Calculated properties

Formula	Symmetry	Case	Functional	Remark	Result
Si(100)-p(2×2) (clean, buckled dimers)	-	C atom (bonded to 3 H and N; one of 8 alike) of intact adsorbed Ti(NMe2)4, coverage 0.85 × 10¹⁴ cm⁻²	r2SCAN ΔSCF on r2SCAN+rVV10 geometries	not checked against measurements; partly dissociated, with a bond stretched by over 18%	core-level C 1s binding-energy shift (relative to C bonded to 3 H and N in gaseous Ti(NMe2)4, a mean over 8 such atoms) -0.13 eV; initial-state part of the C 1s shift (relative to C bonded to 3 H and N in gaseous Ti(NMe2)4, a mean over 8 such atoms) 1.62 eV; final-state (screening) part of the C 1s shift (relative to C bonded to 3 H and N in gaseous Ti(NMe2)4, a mean over 8 such atoms) -1.75 eV
surface reaction (CH3)3CNH2(ads) → CH3C(CH2)(CH3)NH2(ads) + H(ads) on Mo(110) precovered with 2.3 ethylcyclopentadienyl groups per nm²	-	1.75 nm² surface supercell	harmonic transition-state theory on rev-vdW-DF2	this method missed its lab check on clean surfaces' barriers; any barrier to entering the layer is left out; may be too fast, as any rise to the separated fragments isn't counted	log10 of the reaction probability per collision from the gas (300 °C, if the layer doesn't block it) -5.0
α-aluminum(III) oxide	R-3c	Ta interstitial defect, charge -1, spin 1, about C1 symmetry, nucleus: O with 4 Al at 1.78 to 1.90 Å, part of the defect, 2.94 Å from the atom with the most spin	r2SCAN on HSE06 geometries	this charge is never the stable one; the ground state is unsure; in a test radical the isotropic part was over 25% off the all-electron value	isotropic ¹⁷O hyperfine coupling a -13.1 MHz; axial ¹⁷O hyperfine coupling b (A∥ = a + 2b) -3.16 MHz
bond-breaking step CH3CHCH2* → CH2CHCH2* + hydrogen adatom on iridium (211) with a preadsorbed CO density of 7.3 nm⁻²	-	1.09 nm² surface supercell	optB88-vdW//rev-vdW-DF2	the same calculation in rev-vdW-DF2 missed its lab check on clean surfaces' barriers; the layer rearranges into a higher form than its reference, and a lower one may exist; the layer has a lower arrangement that the search missed; the barrier may be too high, as the path starts above the reactants' lowest state	activation barrier from the adsorbed reactant 0.52 eV
amorphous phase of In-Ga-Zn-O with 2:3:1 cation stoichiometry	-	O atom (bonded to 3 In, 1 Ga and 1 Zn; to 1 In, 1 Ga and 1 Zn without the defect; 2.62 Å from the defect) at an O vacancy with one H 4.2 Å away (charge -1; as H on metal; the missing O was bonded to 2 In and 2 Ga; the metals nearest to the vacant site are In at 1.6 Å, Zn at 1.8 Å, Ga at 1.9 Å, Ga at 3.1 Å and Ga at 3.6 Å)	LAK on r2SCAN geometries	such values missed their lab check; a learned potential made the glass; it may ionize in a larger cell; metals trap two of the electrons, and in HSE06 such forms are almost never as stable as charge +1	quadrupole coupling C_Q of ¹⁷O 2.76 MHz
elementary step SiCl4* → SiCl3* + Cl* on the Ni/Si-terminated NiSi(111) surface precovered by 0.6 iPr-dad nm⁻²	-	1.54 nm² cell, iPr-dad: 1,4-diisopropyl-1,4-diazabutadiene	RPBE//rev-vdW-DF2	the saddle is mainly another motion than the bond's breaking	energy of the transition state relative to the gas-phase reactant 0.95 eV
atomic O on Al–Rh-terminated RhAl(110) in the presence of 8.9 preadsorbed O per nm²	-	1.01 nm² surface supercell	rev-vdW-DF2	the surface itself rearranges; the layer rearranges into a higher form than its reference, and a lower one may exist; may include a further rebuilding of the surface	shortest bond from adsorbate O to surface Al 1.75 Å; shortest bond from adsorbate O to surface Rh 2.26 Å
intermediate in the aqueous oxidation of the Si-Si bond of SiHF-Si on an edge of a ten-atom cage cut from silicon and capped with H, as on a (100) face (a cluster model of silicon) by peracetic acid with HF	-	3 further explicit waters, etchant at 1 mol/L, its parts already together, multistep oxidation; at this point: adduct	ωB97M-V/SMD//B3LYP-D4	-	Si-Si Wiberg bond order (bond to the leaving group) 0.90; intrinsic atomic orbital charge on the central Si 0.77 e; intrinsic atomic orbital charge on the leaving Si -0.01 e; Si-O Wiberg bond order (new bond) 0.43
PH3 on clean Ru(10-10)	-	molecular adsorption, coverage 1.09 nm⁻²	rev-vdW-DF2	the same calculation in r2SCAN+rVV10 missed its lab check; at best metastable, as a reacted form is lower in r2SCAN+rVV10	adsorption energy (negative if bound) -1.71 eV
Ca/Si co-doped zinc-blende Al0.75Sc0.25N (2.08% Ca and 2.08% Si, as fractions of cation sites)	-	unstressed, disorder represented by a single Al34Sc12SiCaN48 quasirandom cell	r2SCAN+rVV10	-	effective coordination number of Si 4.0; mean bond length of Si 1.788 Å; effective coordination number of N 3.8; mean bond length of N 1.933 Å
γ-InSe (R3m) with 2 % of the Se atoms substituted by As, i.e. 3.4×10²⁰ As per cm³	-	bulk, neutral dopants in a periodic supercell, site with 3 In neighbors below the layer midplane (along z), pristine r2SCAN+rVV10 lattice constants, 3m site symmetry, SOC neglected	LAK on r2SCAN+rVV10 geometries	not checked against measurements; another form is close in energy, and other methods may prefer it; the mass is rough, as the band is strongly mixed	band velocity relative to the undoped band's (corrected for the array's band folding, at the Fermi surface) 0.97
bare tetragonal SrTiO3(001), SrO-ended	-	ordered monolayer of the alcohol C8H18O (R-OH → RO* + H*, R = octyl, H* on a surface anion), 3.3 molecules per square nanometre, with 1 in the computational cell	r2SCAN+rVV10 on rev-vdW-DF2 geometries	this kind of calculation missed its lab check; such changes were mostly too negative	change in work function on coating (the step in the vacuum level, with no band bending) 1.51 eV
initially bare Ag(111), after adsorbing 3.5 S per nm²	-	reaction H2S(g) → S(surface) + H2(g), 0.86 nm² cell	r2SCAN+rVV10	this method missed its lab check	mean reaction energy (from zero up to this coverage) -0.61 eV
splitting of the Zn(OH)(H2O)2-OIn(OH)2(H2O) cluster at its Zn-O linkage by HF2⁻ in aqueous medium (model for IGZO, ITO and other In, Ga, Zn or Sn oxides)	-	3 additional explicit water molecules, 1 M etchant, pathway in which the metal first binds the incoming group	PBE0-D3(BJ)/SMD//B3LYP-D4	this method missed its lab check; includes the metal's uptake of water; the metal may hold too few waters; forms with a further bridge, which can be much lower, were left out	Gibbs energy of the first transition state relative to the separated reactants (Zn-F forms, 25 °C) 4.8 kJ/mol; Gibbs energy of the intermediate relative to the separated reactants (with the bond whole and a new group other than water on the metal, 25 °C) -34.4 kJ/mol; Gibbs energy of the second transition state relative to the separated reactants (Zn-O breaks, 25 °C) 1.2 kJ/mol; Gibbs energy of the product complex relative to the separated reactants (25 °C) -26.0 kJ/mol
niobium trialuminide (NbAl3)	I4/mmm	Fe incorporated on the Nb sublattice, rich limits from the elemental reference phases or the onset of spontaneous vacancy formation, neglecting secondary compound phases	RPBE on r2SCAN geometries	not checked against measurements	solution energy (Nb-rich, Fe from bulk Fe) 1.35 eV; solution energy (Al-rich, Fe from bulk Fe) -0.32 eV
dimerized Ge(100) slab (2×1 reconstruction, one terminal H per dimer atom)	-	band of the rock of CH3 bonded to C (mixed with the skeletal bend at N bonded to two C and Hf; skeletal bend at Hf bonded to Ge and three N; the 3rd highest in wavenumber of 3 such; 2 modes per cell) at the reacting site after the step Ge-H* + Hf(NEtMe)4 → Ge-Hf(NEtMe)3* + HNEtMe, 1.3 nm² supercell	PBEsol	not checked against measurements; the product may have lower forms	infrared intensity (per cell, field normal to the surface) 1.3 km/mol